Computed values

formula & case & theory & remark & quadrupole coupling C_Q of ¹⁷O [MHz] \\
\hline
InGaZnO$_{4}$ quenched into the amorphous state at 3 K ps⁻¹ & O atom (bonded to 1 In, 1 Ga and 2 Zn; 3.07 Å from the defect) at an O vacancy (charge +2; the missing O was bonded to 1 In, 1 Ga and 2 Zn; nearest metals Zn at 2.1 Å, Zn at 2.3 Å, In at 2.5 Å, Zn at 3.0 Å and Ga at 3.1 Å) & LAK on r2SCAN geometries & such values missed their lab check; a learned potential made the glass; includes a lasting rearrangement of the glass & -1.38 \\